Simulation summary

Crystal, Space group, Theory, Remark, Enthalpy of mixing ΔH_mix from the Cmc21 end members MoP2 and MoAs2 [meV/atom]
Mo4AsP7, P1, LDA, doubtful: it includes the strain energy of another functional's geometry, -1.119